Computed values

According to PBEsol on r2SCAN geometries, the stacking fault (2,3) on (0001) in SiC [P63mc] (6H polytype, Zhdanov numbers counted towards the Si face) (remark: not checked against measurements) has a planar fault energy of -1.3 mJ/m².

At the LDA on r2SCAN geometries level, the (110) APB in indium(III) arsenide [F-43m, no. 216] (after in-plane translation away from the ideal configuration, under 2% in-plane biaxial compression) (remark: not checked against measurements) shows a planar fault energy of 393 mJ/m².